Calculated properties

Calculations on K$_2$CdThTeS$_3$ (space group #6) with PBEsol yield an orientationally averaged electronic relative permittivity ε$_r$,∞ of 5.701 and a static refractive index n(0) averaged over directions of 2.388.
With MACE-MPA-0 (machine-learned potential), we obtain for Lu$_4$Ir$_2$AgAuC$_2$ (space group #139) a formation energy per atom of -0.66 eV/atom.
With HSE06, we obtain for Ba3HfTi2P6 (space group C2/m) a calculated bandgap energy of 0.00 eV.
With r²SCAN, we obtain for Mg2Cd3S5 (space group I-4m2) (on the lattice of Mg2Cd3Se5) a mean NN distance of 2.606 Å and an average S-site bond length (4 nearest neighbors) of 2.623 Å.
With r²SCAN, we obtain for Au2AgNiIn2 (space group C2) (+3% biaxial strain in the (010) plane, other dimensions held) a mean NN distance of 2.680 Å, a min. Au–1NN distance of 2.643 Å and a largest Au–ligand distance in the first coordination shell of 3.156 Å.
With r²SCAN, we obtain for AlPtCu$_4$ (space group #216) (on the lattice of MgPtCu4) a mean density of states in a window of roughly ±0.2 eV centred on E$_F$ of 0.359 states/eV per atom, a direction-averaged ω$_p$ of 5.388 eV and a bulk resistivity × MFP, directional mean of 11.47 10⁻¹⁶ Ω m².
With r²SCAN, we obtain for TiSi$_3$C$_4$ (space group #156) a lowest zone-centre optic mode frequency (negative when imaginary) of 117.7 cm^-1, an average lattice thermal conductivity at 300 K of 142.1 W/mK, a lattice contribution to the thermal conductivity normal to the c axis at 300 K of 184.4 W/mK, a c-axis lattice thermal conductivity at 300 K of 57.63 W/mK and an average lattice thermal conductivity of the isotopically pure crystal at 300 K of 161.6 W/mK.
Calculations on InGa$_3$N$_2$As$_2$ (space group #160) with r²SCAN yield a lowest zone-centre optic mode frequency (negative when imaginary) of 35.84 cm^-1.